Computed values

| compound | symmetry | case | method | remark | result |
|---|---|---|---|---|---|
| Mg₂La₃Ag | P4/mmm | (101) surface, 11.0-Å-thick slab | SG4 | - | vacuum work function 2.76 eV |
| ZnAl₃ | - | (110)-oriented film, film thickness ~8 Å, {100}-oriented with respect to the parent cubic axes, Ga in place of the outermost Al | r²SCAN | - | density of states N(E) averaged over approximately EF ± 0.2 eV 0.432 states/eV per atom |
| InSb₂S₄F | - | antimony-site arsenic (5-fold site) in a sheet, substituted fraction x = 1/8 | LDA | doubtful | IP 6.15 eV |
| SrN | C2/m | P substituting for N (6-fold site), 1 in 16 | GGA-PBEsol | - | density of states N(E) averaged over approximately EF ± 0.4 eV 0.491 states/eV per atom |
| Ba5Ag3 | Fmmm | neutral He interstitial, 32-atom cell, Ba-rich | r²SCAN | - | ΔEf 0.69 eV |
| SrCaZrPbO₆ | R3 | - | HSE06 | - | ΘD (elastic) 458.5 K |
| Cs₂HgClBr₃ | Immm | - | PET-OMAD-S+D3(BJ) (machine-learned potential) | without LO-TO splitting | highest Γ-point phonon frequency 216 cm-1 |
| BaCa2P2 | P-3m1 | - | r²SCAN | - | mean atomic volume 30.9 Å^3/atom |
| Sr2Pt4PdGa3 | P-4m2 | neutral Sr vacancy, 30-atom cell | GGA-PBEsol | - | density of states N(E) averaged over approximately EF ± 0.4 eV 0.394 states/eV per atom |
| cesium hexabromotungstate(IV) | Fm3̄m | (111) surface, 12.2-Å-thick slab | r²SCAN+rVV10 | - | calculated electronic band gap 0.00 eV |
| dizinc stannate | Cmmm | (110) surface, 9.6-Å-thick slab | LDA | - | surface energy σ 0.75 J m⁻² |
| AgAl₇ | Fm3̄m | silver-site palladium, substituted fraction x = 1/4 | r²SCAN | - | ΔE_sub -1.77 eV |
| La₆As₂S | C2/m | - | r²SCAN+rVV10 | - | density of states N(E) averaged over approximately EF ± 0.4 eV 0.943 states/eV per atom |
| ZrPd2In | - | (110) film, about 7 Å thick, with Ga for the outermost In | LDA | doubtful | density of states N(E) averaged over approximately EF ± 0.2 eV 0.692 states/eV per atom |
| Au3Ag8 | C2/m | - | r²SCAN-L | doubtful: it includes the strain energy of another functional's geometry | heat of formation -0.05 eV per atom |
| ordered Sb₂Se₁.₅Te₁.₅ | Immm | (001) surface, 10.8-Å-thick slab | r²SCAN | - | mean nearest-neighbor separation 2.901 Å; height difference between the highest and lowest nuclei in the film 8.690 Å; closest atom–atom distance 2.792 Å |
| bridgmanite (magnesium metasilicate) | Pnma | magnesium-site cobalt, substituted fraction x = 1/8 | GGA-PBEsol | - | M_tot per cell 3 μB; max. atomic spin moment ms 2.468 μB |
| RbCdSbBr₂Cl₄ | C2 | - | r²SCAN | doubtful | orientationally averaged effective hole mass (harmonic average) 4.163 mₑ |
| ordered BiInTe₂.₅S₀.₅ | Pm | - | HSE06+D3(BJ) | - | orientationally averaged effective hole mass (harmonic average) 0.448 mₑ |
| Sc₄Ir₃Ag | R3̄m | (112̄0) surface, 11.4-Å-thick slab | HSE06 | - | calculated electronic band gap 0.00 eV |
| AgAlSiS₄ | I4̄ | aluminum-site zinc, substituted fraction x = 1/5 | GGA-PBEsol | doubtful | M_tot per cell 0.217 μB; max. atomic spin moment ms 0.011 μB |
| Fe₇Ni | P4/mmm | - | r²SCAN | - | density of states N(E) averaged over approximately EF ± 0.4 eV 0.837 states/eV per atom; near-EF spin polarization -65.55 %; max. atomic spin moment ms 2.658 μB |
| FeTa2S6 | C2/m | neutral S vacancy (site 2 of 3), 27-atom cell, from the pure elements | r²SCAN | doubtful: it includes the strain energy of another functional's geometry | ΔEf 2.04 eV |
| lithium metaplumbate | C2/c | - | MACE-MPA-0 (machine-learned potential) | - | mean atomic volume 11.3 Å^3/atom |